{"formula": "Cs3SbS3", "sg": "R3m", "xc": "LDA", "effective mass of electrons [m_e]": 0.70}
{"formula": "CaPd2SiAs", "sg": "I4mm", "xc": "r2SCAN", "formation energy per atom [eV per atom]": -0.86}
{"formula": "ordered Mg0.5Cd0.25Zn0.25Se", "sg": "Cm", "xc": "DD-r2SCANH", "calculated minimum vertical band gap [eV]": 3.240}
{"formula": "InGaAlN3", "sg": "P63mc", "xc": "r2SCAN", "directionally averaged hole effective mass (harmonic mean) [m_e]": 0.528}
{"formula": "AgO2", "sg": "Immm", "xc": "PBEsol", "average volume per atom [Å³ per atom]": 12.7}
{"formula": "NaLiHgSiSe4", "sg": "I-4", "xc": "PBEsol", "directionally averaged hole effective mass (harmonic mean) [m_e]": 1.163, "Voigt–Reuss–Hill shear modulus [GPa]": 7.90, "modulus of elasticity (Hill average) [GPa]": 22.02, "maximum zone-centre vibrational frequency of the computational cell [1/cm]": 427.7, "enthalpy of mixing ΔH_mix from the I-42m end members Li2HgSiSe4 and Na2HgSiSe4 [meV per atom]": 11.34, "Poisson's ratio from the Hill-averaged bulk and shear moduli": 0.394}
{"formula": "Sc2Ni2Sn", "sg": "Cmmm", "xc": "HSE06", "lowest q = 0 optical phonon frequency ν_opt (minus sign if imaginary) [1/cm]": 100.8}
{"formula": "Y3ScS8", "sg": "P1", "xc": "r2SCAN", "mass per unit volume [g/cc]": 3.548, "mean NN distance [Å]": 2.474, "lattice parameter a [Å]": 4.859, "unit-cell edge length b [Å]": 7.687, "length of lattice vector c [Å]": 8.372, "Y–neighbour distance averaged over the 7 closest atoms [Å]": 2.793}
{"formula": "PbLaZnNbO6", "sg": "R3", "xc": "RS-DDH", "calculated minimum vertical band gap [eV]": 4.683}
{"formula": "CaZn3SeTeS2", "sg": "Pmm2", "xc": "r2SCAN", "lowest q = 0 optical phonon frequency ν_opt (minus sign if imaginary) [1/cm]": 45.98, "⟨ε∞⟩": 5.635, "isotropically averaged refractive index n(λ → ∞)": 2.374}
{"formula": "Sr2CaSnO", "sg": "P4/mmm", "xc": "MACE-MPA-0 (machine-learned potential)", "maximum zone-centre vibrational frequency of the computational cell [1/cm]": 307.6}
{"formula": "ordered In0.25Ga0.5Al0.25P", "sg": "P-4m2", "xc": "revM06", "calculated minimum vertical band gap [eV]": 3.395}
{"formula": "Cs3F2Cl", "sg": "P-3m1", "xc": "r2SCAN", "formation energy per atom [eV per atom]": -2.64}
{"formula": "CaPtP", "sg": "P6_3/mmc", "xc": "rev-vdW-DF2", "formation energy per atom [eV per atom]": -1.14}
{"formula": "ScZn2SbS5O", "sg": "P1", "xc": "r2SCAN", "calculated band gap [eV]": 0.61}
{"formula": "Sr2GaSi", "sg": "Amm2", "xc": "PBEsol", "remark": "doubtful", "λ": 0.271, "electron mean free path at 300 K [nm]": 5.077}